formula & symmetry & system & theory & remark & result \\
\hline
MoC & P-6m2 & Sn on Mo's site & r²SCAN & not checked against measurements & Sn impurity formation energy, referenced to bulk Sn and bulk Mo 5.35 eV \\
PtAl2 & Fm-3m & Zr at the Pt position (ZrPt), element-rich limits at μ_i = μ_i(pure element) or where a vacancy formation energy reaches zero, other compounds neglected & PBEsol on r2SCAN geometries & not checked against measurements & heat of solution of bulk zirconium at the Pt-rich limit 4.30 eV; heat of solution of bulk zirconium at the Al-rich limit 1.70 eV \\
TaC & Fm-3m & Mg at the Ta position (MgTa), element-rich limits at μ_i = μ_i(pure element) or where a vacancy formation energy reaches zero, other compounds neglected & PBEsol on r2SCAN geometries & not checked against measurements & heat of solution of bulk magnesium at the Ta-rich limit 0.66 eV; heat of solution of bulk magnesium at the C-rich limit 0.23 eV \\
IrAl & Pm-3m & Cu at the Ir position (CuIr) & PBEsol on r2SCAN geometries & not checked against measurements; may not be converged with the cell's size & Cu impurity formation energy, referenced to bulk Cu and bulk Ir 1.15 eV \\
MoSi2 & I4/mmm & interstitial Nb & optB86b-vdW on r2SCAN geometries & not checked against measurements; may not be converged with the cell's size; it pushes an atom of Mo off its site & dissolution energy of Nb, referenced to bulk Nb 6.72 eV \\
W2N & I4_1/amd & Mn at the N position (MnN) & RPBE on r2SCAN geometries & not checked against measurements; the host's order may not be its lowest & E_sol(Mn) vs. bulk Mn and N2 3.97 eV \\
interstitial Ni atom in normal-density a-SiO2 generated by bond switching & - & charge state q = 0, lowest-energy site per supercell, averaged over supercells & HSE06 on r2SCAN geometries & not checked against measurements; the glass is a bond-switching model & solution energy referenced to the isolated Ni atom -0.92 eV \\
interstitially incorporated Ge in amorphous Ta2O5 & - & net charge +4, Fermi energy at midgap, cell average over ground-state sites & PBEsol on r2SCAN geometries & not checked against measurements; a learned potential made the glass & dissolution energy relative to bulk Ge -1.11 eV; solution energy referenced to the isolated Ge atom -5.26 eV \\
interstitially incorporated Cr in amorphous InGaZnO4 & - & net charge +4, Fermi energy at midgap, cell average over ground-state sites & DD-PBE0 on r2SCAN geometries & not checked against measurements; a learned potential made the glass & solution energy referenced to the isolated Cr atom -7.53 eV \\
Si-rich a-SiN:H (13% H) containing one added Ag atom & - & charge state q = 0, lowest-energy site per supercell, averaged over supercells & PBEsol on r2SCAN geometries & not checked against measurements; the glass is a bond-switching model; the guest binds to a flaw of the glass in some cells & dissolution energy relative to bulk Ag 1.99 eV; solution energy referenced to the isolated Ag atom -1.09 eV \\
TiN & Fm-3m & K substitutional on Ti & PBEsol on r2SCAN geometries & not checked against measurements & K impurity formation energy, referenced to bulk K and bulk Ti 7.13 eV \\
hydrogenated amorphous silicon, with 10% H (modelled as H12Si108) & - & one Xe atom, at one cell's lowest site, centred 2.34 Å from the nearest atom of the undisturbed glass, closest contact Xe to H 2.60 Å & rev-vdW-DF2 on r2SCAN+rVV10 geometries & not checked against measurements; a learned potential made the glass & solution energy E_sol (gas-phase reference, negative = bound) 0.37 eV \\
HfC & Fm-3m & Pd at the Hf position (PdHf), element-rich limits at μ_i = μ_i(pure element) or where a vacancy formation energy reaches zero, other compounds neglected & r²SCAN & not checked against measurements & heat of solution of bulk palladium at the Hf-rich limit 4.79 eV; heat of solution of bulk palladium at the C-rich limit 3.35 eV \\
RuTi & Pm-3m & F trapped at a vacancy of Ti, F next to 1 Ru and 4 Ti, one Ru atom moved from its own site to a site of Ti, including the vacancy's formation, F taken from HF with release of H2, removed Ti referred to the pure element & r2SCAN+rVV10 on rescaled r2SCAN geometries & not checked against measurements & solution energy without ZPE correction 5.06 eV; E_sol incl. r2SCAN ZPE 5.01 eV \\
interstitially incorporated Pt in amorphous Al2O3 & - & charge state q = 0, lowest-energy site per supercell, averaged over supercells & DD-PBE0 on r2SCAN geometries & not checked against measurements; a learned potential made the glass & solution energy referenced to the isolated Pt atom -2.29 eV \\
NbN & P-6m2 & Hf at the Nb position (HfNb), element-rich limits at μ_i = μ_i(pure element) or where a vacancy formation energy reaches zero, other compounds neglected & PBEsol on r2SCAN geometries & not checked against measurements & heat of solution of bulk hafnium at the Nb-rich limit -0.37 eV; heat of solution of bulk hafnium at the N-rich limit -3.03 eV \\
Ta2AlC & P6_3/mmc & Cl trapped at a vacancy of C, Cl neighbouring 6 Ta and 6 C, vacancy creation included, Cl from HCl precursor giving off H2, C removed to its elemental phase & r²SCAN & not checked against measurements; a site further from the vacancy may bind it more & solution energy without ZPE correction 6.44 eV; E_sol (with ZPE) 6.46 eV \\
an extra Zn atom in amorphous Zr2Al2O7 & - & charge 0, mean over cells' lowest sites & r2SCAN+rVV10 on r2SCAN geometries & not checked against measurements; a learned potential made the glass; charge or spin leaves the guest in some cells & dissolution energy relative to bulk Zn 1.87 eV; solution energy referenced to the isolated Zn atom 0.18 eV \\
Ti3SiC2 & P63/mmc & Hf on Ti's site, the lowest of the inequivalent sites & RPBE on r2SCAN geometries & not checked against measurements & Hf impurity formation energy, referenced to bulk Hf and bulk Ti 0.23 eV \\
interstitially incorporated Bi in amorphous Ir45Ta55 & - & largest interstitial voids as initial sites, relaxed, arithmetic mean over sites & r²SCAN & not checked against measurements; a learned potential made the glass & dissolution energy relative to bulk Bi 2.37 eV; dissolution energy at the saddle point of the lowest-barrier hop, relative to bulk Bi 4.00 eV \\
interstitially incorporated Ir in amorphous ZnSnO3 & - & net charge -1, Fermi energy at midgap, cell average over ground-state sites & HSE06 on r2SCAN geometries & not checked against measurements; a learned potential made the glass; charge or spin leaves the guest in some cells; an electronic state is unsure & solution energy referenced to the isolated Ir atom -2.27 eV \\
amorphous-phase InGaZnO4 & - & one Ar atom, energetically preferred site in one glass model, centered 1.12 Å from the nearest atom of the unperturbed network, closest approach Ar–O at 2.69 Å & r2SCAN+rVV10 & not checked against measurements; a learned potential made the glass; bonds of the glass change & solution energy E_sol (gas-phase reference, negative = bound) 1.33 eV; vibrational zero-point contribution to the solution energy E_sol 0.03 eV \\
an extra Sn atom in amorphous TiN & - & relaxed from the largest voids, mean over sites & PBEsol on r2SCAN geometries & not checked against measurements; a learned potential made the glass; the glass settled further at some sites; an estimate, as the glass settled further at some sites & dissolution energy relative to bulk Sn 1.69 eV \\
an extra Bi atom in amorphous Ni60Nb40 & - & relaxed from the largest voids, mean over sites & PBEsol on r2SCAN geometries & not checked against measurements; a learned potential made the glass & dissolution energy relative to bulk Bi 1.87 eV \\
Ca atom inserted into amorphous SiOCN containing 11% H & - & charge state q = 0, lowest-energy site per supercell, averaged over supercells & HSE06 on r2SCAN geometries & not checked against measurements; the glass is a bond-switching model & solution energy referenced to the isolated Ca atom -3.09 eV \\
interstitially incorporated Zn in amorphous Si2N2O & - & net charge +1, Fermi energy at midgap, cell average over ground-state sites & HSE06 on r2SCAN geometries & not checked against measurements; a learned potential made the glass; the guest binds to a flaw of the glass in some cells & solution energy referenced to the isolated Zn atom 0.74 eV \\
interstitially incorporated Ir in amorphous GeO2 & - & net charge +3, Fermi energy at midgap, cell average over ground-state sites & DD-PBE0 on r2SCAN geometries & not checked against measurements; a learned potential made the glass & solution energy referenced to the isolated Ir atom -2.61 eV \\
Ni2Al3 & P-3m1 & Zn on Al's site, the lowest of the inequivalent sites & PBEsol on r2SCAN geometries & not checked against measurements & Zn impurity formation energy, referenced to bulk Zn and bulk Al 0.78 eV \\
V2N & P-31m & Be at the vanadium position (Be_V) & r²SCAN & not checked against measurements & Be impurity formation energy, referenced to bulk Be and bulk V 1.90 eV \\
Ti2AlN & P6_3/mmc & Mg at the Ti position (MgTi) & RPBE on r2SCAN geometries & not checked against measurements & Mg impurity formation energy, referenced to bulk Mg and bulk Ti 1.85 eV \\
OsAl & Pm-3m & Sn at the Os position (SnOs), element-rich limits at μ_i = μ_i(pure element) or where a vacancy formation energy reaches zero, other compounds neglected & r²SCAN & not checked against measurements & heat of solution of bulk tin at the Os-rich limit 1.24 eV; heat of solution of bulk tin at the Al-rich limit 0.36 eV \\
TaSi2 & P6_222 & Be at the Si position (BeSi) & optB86b-vdW on r2SCAN geometries & not checked against measurements & Be impurity formation energy, referenced to bulk Be and bulk Si 0.44 eV \\